DFT results

Q: What does DFT-LDA give for Ru5Si3 (Pbam) (under uniaxial strain of -1.2% in the [001] direction)?
A: The lattice parameter a is 5.214 Å, the b lattice parameter is 9.762 Å, the lattice constant c is 3.947 Å, the volumetric mass density is 9.747 g cm⁻³, the mean NN distance is 2.406 Å and the shortest Si–neighbor distance in the first coordination shell is 2.365 Å.